Calculated properties

r²SCAN+rVV10 gives antipolar Pbca HfO2 with cation-site fractions of 12.5% Ta and 3.12% compensating vacancies (no applied stress, one SQS realization with cell contents Hf27Ta4O64) an average effective coordination number of Ta of 6.4, a mean interatomic distance from Ta to its bonded neighbors of 2.037 Å, an average effective coordination number of Hf of 6.8, a mean interatomic distance from Hf to its bonded neighbors of 2.130 Å, an average effective coordination number of O of 3.3 and a mean interatomic distance from O to its bonded neighbors of 2.113 Å.